hexagonal diiron phosphide (Fe$_{2}$P) (P-62m), Ni$_{Fe}$ defect (15-fold site), 5.56% Ni substitution | GGA-PBEsol | lattice constant a 5.718 Å | lattice constant c 3.400 Å | mean distance from the doped site to its 15 nearest neighbours 2.659 Å | change in volume per atom -0.073 %
orthorhombic MgCdZn$_{3}$Se$_{5}$ (Imm2), neutral Va$_{Se}$ defect (site 5 of 5), relative to the pure elements, supercell of 30 atoms | GGA-PBEsol | formation energy 3.3 eV